Simulation summary

* CoPtGeSi in Pmc2_1, #26, Ni on the Co site (NiCo), 1 in 8: rev-vdW-DF2 N(E) within ~0.4 eV of EF 0.284 states/eV per atom
* HfZr3N2 in Cmmm, #65, Sn on the Hf site (SnHf), 1 in 4: r²SCAN N(E) within ~0.4 eV of EF 0.445 states/eV per atom